Simulation summary

Q: What does hybrid DFT (HSE06) give for a β-Cu4Ti(001) slab (12.8 Å thick)?
A: The electronic DOS in a window of about ±0.2 eV centered on the Fermi energy is 0.431 states/eV per atom.

Task: estimate the HSEsol result for hexagonal MgNSc2 [#194].
Answer: electronic DOS in a window of about ±0.2 eV centered on the Fermi energy 0.764 states/eV per atom

Q: What does HSE03 give for an orthorhombic CaLa2Zn(010) slab [#71] (10.8 Å thick)?
A: The electronic DOS in a window of about ±0.2 eV centered on the Fermi energy is 0.949 states/eV per atom.

Q: What does BEEF-vdW give for a (100) film of Y2Ni2Sn (about 7 Å thick (on the ordered crystal's own axes), with Ir for the outermost Ni) (remark: doubtful)?
A: The electronic DOS in a window of about ±0.2 eV centered on the Fermi energy is 0.703 states/eV per atom.

Q: What does r2SCAN+D3(BJ)-ATM give for an orthorhombic InRu3Sc2(100) slab [#65] (6.6 Å thick)?
A: The electronic DOS in a window of about ±0.2 eV centered on the Fermi energy is 0.995 states/eV per atom.

Q: What does PBEsol+U give for an orthorhombic O8U3(100) slab [#65] (10.4 Å thick) (remark: doubtful)?
A: The electronic DOS in a window of about ±0.2 eV centered on the Fermi energy is 0.111 states/eV per atom and the near-E_F spin polarization is 99.93 %.

Q: What does r2SCAN+SOC give for cubic GaSc3 [#221]?
A: The electronic DOS in a window of about ±0.2 eV centered on the Fermi energy is 1.669 states/eV per atom and the ⟨v_F⟩ is 2.002 10⁵ m/s.

Task: estimate the hybrid DFT (HSE06) result for the (110) surface of La2IrPd [P4/mmm] (5.0 Å film) (remark: doubtful).
Answer: electronic DOS in a window of about ±0.2 eV centered on the Fermi energy 0.447 states/eV per atom

Q: What does DFT-PBEsol give for the (110) surface of FeCo4 [I4/m] (4.4 Å film)?
A: The electronic DOS in a window of about ±0.2 eV centered on the Fermi energy is 1.192 states/eV per atom, the near-E_F spin polarization is -68.92 % and the largest local spin magnetic moment μ_spin is 2.513 μ_B.

Task: estimate the BLYP result for a tetragonal Hf5N4(100) slab [#87] (7.1 Å thick).
Answer: electronic DOS in a window of about ±0.2 eV centered on the Fermi energy 0.488 states/eV per atom

Q: What does r2SCAN+D3(BJ) give for a sheet of rhombohedral As2CV2 [#166] (number of layers: 2)?
A: The electronic DOS in a window of about ±0.2 eV centered on the Fermi energy is 0.647 states/eV per atom.

Task: estimate the optB88-vdW result for a (101) film of Au2In (ca. 9 Å thick, outermost indium exchanged for bismuth).
Answer: electronic DOS in a window of about ±0.2 eV centered on the Fermi energy 0.388 states/eV per atom

Q: What does DFT-PBEsol give for a hexagonal NScSnTi(10-10) slab [#186] (13.7 Å thick)?
A: The electronic DOS in a window of about ±0.2 eV centered on the Fermi energy is 0.704 states/eV per atom.

Q: What does DFT-PBEsol give for a tetragonal Mo3Nb2Ti(101) slab [#123] (12.0 Å thick)?
A: The electronic DOS in a window of about ±0.2 eV centered on the Fermi energy is 1.116 states/eV per atom.

Q: What does hybrid DFT (HSE06) give for a rhombohedral Ta6Zn7(10-11) slab [#166] (4.3 Å thick)?
A: The electronic DOS in a window of about ±0.2 eV centered on the Fermi energy is 0.638 states/eV per atom.

Q: What does DFT-PBEsol give for a tetragonal Ga4MnRu5(110) slab [#123] (8.4 Å thick)?
A: The electronic DOS in a window of about ±0.2 eV centered on the Fermi energy is 1.013 states/eV per atom, the near-E_F spin polarization is 10.27 % and the largest local spin magnetic moment μ_spin is 2.935 μ_B.

Task: estimate the hybrid DFT (HSE06) result for a rhombohedral CaScSe2(11-20) slab [#166] (5.9 Å thick).
Answer: electronic DOS in a window of about ±0.2 eV centered on the Fermi energy 0.274 states/eV per atom

Task: estimate the DFT (LDA) result for an orthorhombic AlMg2Pt3(010) slab [#65] (12.3 Å thick).
Answer: electronic DOS in a window of about ±0.2 eV centered on the Fermi energy 0.357 states/eV per atom

Q: What does DFT (r2SCAN) give for NiSe [P42/mnm]?
A: The electronic DOS in a window of about ±0.2 eV centered on the Fermi energy is 0.734 states/eV per atom.

Q: What does BLYP give for a tetragonal Pd2Sc3(100) slab [#127] (7.3 Å thick)?
A: The electronic DOS in a window of about ±0.2 eV centered on the Fermi energy is 1.327 states/eV per atom.

Q: What does DFT (LDA) give for a monoclinic CoCu3Sn6(001) slab [#14] (9.1 Å thick)?
A: The electronic DOS in a window of about ±0.2 eV centered on the Fermi energy is 0.452 states/eV per atom.

Task: estimate the hybrid DFT (HSE06) result for a tetragonal CuGaNSr(100) slab [#129] (3.7 Å thick) (remark: doubtful).
Answer: electronic DOS in a window of about ±0.2 eV centered on the Fermi energy 0.260 states/eV per atom

Q: What does DFT (r2SCAN) give for a monoclinic Fe2Ni5(100) slab [#12] (15.0 Å thick)?
A: The electronic DOS in a window of about ±0.2 eV centered on the Fermi energy is 0.930 states/eV per atom, the near-E_F spin polarization is -70.29 % and the largest local spin magnetic moment μ_spin is 3.015 μ_B.

Task: estimate the hybrid DFT (HSE06) result for tetragonal VW [#129].
Answer: electronic DOS in a window of about ±0.2 eV centered on the Fermi energy 0.751 states/eV per atom and ⟨v_F⟩ 5.798 10⁵ m/s

Task: estimate the N12-SX result for Au3InSb2 [I4/mmm].
Answer: electronic DOS in a window of about ±0.2 eV centered on the Fermi energy 0.296 states/eV per atom

Task: estimate the hybrid DFT (HSE06) result for the (001) surface of K3WS4 [I-43m] (15.2 Å film).
Answer: electronic DOS in a window of about ±0.2 eV centered on the Fermi energy 0.609 states/eV per atom

Task: estimate the DFT-PBEsol result for Zr4SiC2P [P-6m2].
Answer: electronic DOS in a window of about ±0.2 eV centered on the Fermi energy 0.355 states/eV per atom, G_H 110.4 GPa, polycrystalline Young's modulus (Hill) 272.6 GPa, elastic stiffness c11 288.2 GPa, elastic stiffness c12 92.20 GPa and elastic stiffness c13 118.3 GPa

Q: What does r2SCAN+D3(BJ)+SOC give for a tetragonal Hf3Rh2Zr(110) slab [#123] (6.9 Å thick)?
A: The electronic DOS in a window of about ±0.2 eV centered on the Fermi energy is 0.792 states/eV per atom.

Q: What does r2SCAN+rVV10 give for a sheet of monoclinic SbSe4Ti [#12] (number of layers: 2)?
A: The electronic DOS in a window of about ±0.2 eV centered on the Fermi energy is 0.349 states/eV per atom.

Task: estimate the HISS+SOC result for a tetragonal CoSiTa4(100) slab [#97] (12.2 Å thick).
Answer: electronic DOS in a window of about ±0.2 eV centered on the Fermi energy 0.452 states/eV per atom

Q: What does DFT (LDA) give for a monoclinic BaCu4P2(110) slab [#12] (11.4 Å thick)?
A: The electronic DOS in a window of about ±0.2 eV centered on the Fermi energy is 0.319 states/eV per atom.

Q: What does hybrid DFT (HSE06) give for the (10-11) surface of Mg2ScPd2 [P-3m1] (12.7 Å film)?
A: The electronic DOS in a window of about ±0.2 eV centered on the Fermi energy is 0.470 states/eV per atom.